Crystal & Space group & Case & Functional & Result \\
\hline
GeSi$_4$C & P3m1 & - & PET-OMAD-S (machine-learned potential) & volume 17 Å³ per atom \\
TiTaRuCo$_5$ & Pmm2 & +2% biaxial strain parallel to (100) & MACE-MPA-0 (machine-learned potential) & energy relative to the unstrained cell 7.464 meV/atom; mean in-plane stress, positive in tension 4.620 GPa \\
LiCu$_2$F$_5$ & Cmcm & - & r²SCAN & largest spin moment on one atom 0.782 μB \\
AgCuCd & Imma & - & PW91 & calculated band gap 0.0 eV \\